Computed values

ωB97M-V/SMD//B3LYP-D4 gives the Ge-Ge bond of the SiGe cluster model Ge(SiH₃)₂(OH)-GeH₃ undergoing oxidation by peroxyacetic acid in aqueous solution (3 further explicit waters, etchant at 1 mol/L, one-step oxidation) (remark: this method missed its lab check) a Gibbs energy of the transition state relative to the separated reactants (2 Ge-O bonds form, Ge-Ge breaks, O-O breaks and H transfer, 25 °C) of 123.8 kJ/mol.